We ran ωB97X-D3(BJ) on the transition state of the gas-phase protolysis MoO2Cl2 + CH3C(O)OH → MoO2(CH3C(O)O)Cl + HCl (singlet path) and found that its Mo-Cl distance (breaking bond) is 2.92 Å, its Mo-Cl Mayer bond order (breaking bond) is 0.34, its H-O distance (breaking bond) is 1.59 Å, its H-O Mayer bond order (breaking bond) is 0.13, its Mo-O distance (forming bond) is 1.94 Å and its Mo-O Mayer bond order (forming bond) is 0.65.
When the transition state of the gas-phase abstraction Mo((CH3)3CN)2Cl2 + H → Mo((CH3)3CN)2Cl + HCl (doublet path) is calculated with ωB97X-D3(BJ), the Mo-Cl distance (breaking bond) is 2.50 Å, the Mo-Cl Mayer bond order (breaking bond) is 0.59, the H-Cl distance (forming bond) is 1.67 Å and the H-Cl Mayer bond order (forming bond) is 0.39.